Task: estimate the RPA@r2SCAN result for VNb3 [Fm-3m].
Answer: energy of formation 0.0 eV/atom

Task: estimate the DFT-PBEsol result for HfOsIrAl [F-43m].
Answer: energy of formation -0.8 eV/atom